Computed values

[B3LYP] CaZn2P2 (P-3m1): theoretical band gap = 2.03 eV
[rSCAN] calcium indium vanadium oxide Ca2InVO6 (P4/mmm): theoretical band gap = 0.00 eV
[LDA] Ru11Ir (Pmm2): theoretical band gap = 0.00 eV
[PBE+D3(BJ)] SnPtS2Se2 (Pm): theoretical band gap = 0.27 eV
[HSE] Ge2BiSb3S8 (C222) (remark: doubtful: the step to a band edge, which was taken from another method's bands, may not hold here): theoretical band gap = 0.00 eV
[PBE0@PBE] hafnium tin oxide HfSnO4 (Pmmn), pressurized to 8 GPa: theoretical band gap = 4.48 eV
[LAK] GaBNSb (R3m): theoretical band gap = 0.00 eV
[GW (G0W0@PBE)] magnesium zirconium sulfide MgZrS3 (P1): theoretical band gap = 1.49 eV
[LDA] yttrium scandium tantalum oxide YScTa2O8 (P2), +1.5% biaxial strain parallel to (010), zero out-of-plane strain: theoretical band gap = 3.92 eV
[HSE06@PBE] Cd3SSeTe (P1), Cm ordering, 71% unlike pairs: theoretical band gap = 1.13 eV
[r²SCAN] PNbSe4 (Cmmm): theoretical band gap = 0.00 eV
[LDA] Ti-Nb-Co compound Ti3NbCo12 (Cmmm), -2.25% biaxial strain parallel to (010), zero out-of-plane strain: theoretical band gap = 0.00 eV